DFT results

## sodium bismuthate (NaBiO$_{3}$) (C2/m, monoclinic)
LDA results
energy relative to the R-3c phase: -18.90 meV/atom

## ilmenite-type lithium niobate
SevenNet-0 (machine-learned potential) results
energy relative to the R-3c phase: -5.56 meV/atom